Computed values

Q: What does r2SCAN+SOC give for As replacing N (site 3 of 4) in Ga$_{3}$Al$_{3}$N$_{4}$P$_{2}$ (P3m1, trigonal) (sublattice concentration 1/12)?
A: The density of states within about 0.4 eV of the Fermi level is 0.028 states/eV per atom.